We ran HSE06@PBE on trigonal Bi2 Ca1 Mg2(11-20) (P-3m1) (9.5 Å thick) and found that its EA is 3.20 eV.